Calculated properties

triclinic Fe3MgNa4O16P4 (space group P-1, No. 2) was studied in r2SCAN+U, where its lowest optical vibration equals 61 cm⁻¹. Within r2SCAN+U+rVV10, monoclinic BCuF5 (space group C2/c, No. 15) is found to have a lowest optical vibration of 21 cm⁻¹. Within r2SCAN+U, monoclinic Ca2CrO6V (space group P21/c, No. 14) is found to have a lowest optical vibration of 127 cm⁻¹. Within r2SCAN, WO3 (space group I-43m) is found to have a lowest optical vibration of -51 cm⁻¹. Within r2SCAN+rVV10, monoclinic Cu2Sn2SrTe4 (space group Cm, No. 8) is found to have a lowest optical vibration of 26 cm⁻¹ and a highest vibration at Γ, with the longitudinal shift of 181 cm⁻¹. orthorhombic FeNbO4 (space group Pbcn, No. 60) was studied in r2SCAN+U, where its lowest optical vibration equals 90 cm⁻¹. Ag2ZnSnTeS3 (space group Cm) was studied in r2SCAN+rVV10, where its lowest optical vibration equals 38 cm⁻¹ and its highest vibration at Γ, with the longitudinal shift equals 352 cm⁻¹. Within r2SCAN+U, monoclinic MnO4V (space group C2/m, No. 12) is found to have a lowest optical vibration of 100 cm⁻¹. orthorhombic BO4V (space group C2221, No. 20) was studied in r2SCAN, where its lowest optical vibration equals -50 cm⁻¹. SrMn(CO3)2 (space group P-31c) was studied in r2SCAN+U, where its lowest optical vibration equals 74 cm⁻¹. Na4Li2Fe3(PO4)4 (space group P-1) was studied in r2SCAN+U, where its lowest optical vibration equals 44 cm⁻¹. monoclinic Bi2Pb3Te6 (space group C2/m, No. 12) was studied in r2SCAN+rVV10, where its lowest optical vibration equals 24 cm⁻¹ and its highest vibration at Γ, with the longitudinal shift equals 128 cm⁻¹. Within r2SCAN+rVV10, tetragonal BiIn2Te4 (space group I4/m, No. 87) is found to have a lowest optical vibration of -19 cm⁻¹. tetragonal NpO6W (space group P4, No. 75) was studied in r2SCAN+U, where its lowest optical vibration equals 106 cm⁻¹. orthorhombic CaCu2O3 (space group Pmmn, No. 59) was studied in r2SCAN+U+rVV10, where its lowest optical vibration equals 80 cm⁻¹. monoclinic Sc2Sn3Te6 (space group C2/m, No. 12) was studied in r2SCAN+rVV10, where its lowest optical vibration equals 29 cm⁻¹ and its highest vibration at Γ, with the longitudinal shift equals 209 cm⁻¹.